Calculated properties

rev-vdW-DF2 run on loss of one F atom from adsorbed SiClF₂ to the surface, forming SiClF* and F*, on Si-terminated CoSi₂(111) finished: F–Si distance in the transition state, breaking bond = 2.37 Å, magnitude of the imaginary frequency at the transition state in the rigid-slab approximation = 110 cm^-1, net atomic Bader charges summed over the adsorbate in the transition state = -0.61 e, ΔZPE‡ (forward) = -0.03 eV
PBEsol ΔSCF on r2SCAN geometries run on W(110)/amorphous HfO₂/W(110) stack, mean line of the regular W atoms inside the electrode in a stack (remark: one small model of the interface; the stack has a lower, rebuilt form) finished: W 4f7/2 binding energy relative to the Fermi level, calibrated to one measured line = 31.14 eV
r2SCAN+rVV10 run on freestanding (110)-oriented film of rocksalt MgO (Fm-3m, 10 cation layers thick), oxygen added in peroxide form, 2 O per side in a 50 Å² (2×2) cell (remark: the same calculation in HSE06 missed its lab check; the k-mesh can miss a band edge) finished: ionization energy from the bulk VBM averaged over both surfaces = 6.02 eV
a mean-field microkinetic model on rev-vdW-DF2 (worse than guessing on published processes) run on thermal atomic layer deposition of rhodium on Rh(111) from alternating pulses of Rh(hfac)(CO)₂ and (CH₃)₂NNH₂, doses: 10 Pa for 2 s then 100 Pa for 10 s, with 5 s purges, hfac: hexafluoroacetylacetonate (remark: this model missed its lab check; the model has no sink for the precursor's carbon, so any that stays limits growth; no sign that the precursor is stable; rests on which adsorbates are assumed to crowd each other; the precursor may go on decomposing, so the real window may end far lower; the film may be impure) finished: highest temperature of the ALD window, scanned from 50 to 400 °C = 400 °C
PBE0-D3(BJ)//ωB97X-D3(BJ) run on gas-phase dissociative ionization e⁻ + Ge(CH2Ph)Cl3 → GeCl3 + CH2Ph⁺ + 2 e⁻ (remark: not checked against measurements) finished: thermochemical threshold at 0 K = 10.01 eV
r²SCAN run on ZrO₂ [P4₂/nmc], tetragonal structure, in shear on (010) along [100], other stresses relaxed (remark: past the first instability in r2SCAN) finished: smallest zirconium–oxygen separation at maximum stress between atoms that were neighbours at zero strain = 2 Å, longest Zr-O distance at maximum stress among pairs that are neighbours in the undeformed lattice = 2.68 Å
HSE run on oxygen vacancy near the Al₂O₃/GaN(0001) interface, interface 2 between GaN (N face, (0001̄)) and amorphous Al₂O₃, 1.7 Å into the Al₂O₃, 3 Al nearest neighbours (remark: one site in one model; the defect moves or rebonds away from this site) finished: net spin magnetic moment in charge state 0 = 0.00 Bohr magnetons, closest Al–Al distance across the vacancy at charge 0 = 3.34 Å
rev-vdW-DF2 run on bond cleavage in Ta(NH)Cl₂* yielding Ta(NH)Cl* + Cl* on ε-TaN(101̄1) terminated by N atoms (remark: the barrier may be far too high, as the path may not begin at the reactant's lowest pose) finished: Ta–Cl distance in the transition state, breaking bond = 3.11 Å, magnitude of the imaginary frequency at the transition state in the rigid-slab approximation = 83 cm^-1, net atomic Bader charges summed over the adsorbate in the transition state = -0.33 e, ΔZPE‡ (forward) = -0.01 eV
BEEF-vdW on rev-vdW-DF2 geometries run on bare (100)-oriented TiN surface, ordered monolayer of the carboxylic acid C5H10O2 (R-COOH → RCOO* + ½ H2, R = butyl), 4.48 molecules per square nanometre, with 2 in the computational cell (remark: this kind of calculation missed its lab check; such changes were mostly too negative) finished: work function shift relative to the uncoated surface = 0.24 eV
r2SCAN ΔSCF on HSE06 geometries run on Si(001)–Si₃N₄ interface, Si atom (bonded to 4 Si at 2.34 to 2.36 Å; 2.6 Å from the defect's centre; 7.8 Å into the Si from the interface) at interstitial H (charge -1; 8.1 Å into the Si from the interface) in a stack (remark: atoms' shifts narrowly missed their lab check; one small model of the interface; the frozen core made Si's shifts 12% too large in test molecules) finished: ΔE_B(Si 2p) relative to the same atom in the defect-free system = -0.55 eV
RPBE run on Li2AgIn [F-43m] (remark: not checked against measurements) finished: combined area of the spin-up and spin-down Fermi surfaces = 29.6 Å⁻², ⟨v_F⟩ = 10.4 ×10⁵ m/s, density of states at the Fermi level = 0.344 states/(eV atom)
HSE06 ΔSCF on r2SCAN+rVV10 geometries run on (101) surface of α-cristobalite SiO₂ with a single-silanol density of 4.9 nm⁻², surface O atom (bonded to Si, and to Zr of the adsorbate; 0.2 Å below the adsorbate-free surface's top heavy atom) beside the adsorbed product of the step O-Zr(C5H5)(NMe2)2* + O3 → O-Zr(C5H5)(NMe2)(NMeCH2-OOOH)* (earlier: ZrCp(NMe2)3 binds at O-H and loses NMe2 as HNMe2), 0.61 nm⁻² coverage (remark: its lab check passed, but had no case like this; the product may have lower forms) finished: O 1s XPS binding energy referred to the vacuum level of the surface before adsorption and calibrated to a single measured peak = 536.63 eV, O 1s relative binding energy (substrate line set to zero) = -1.32 eV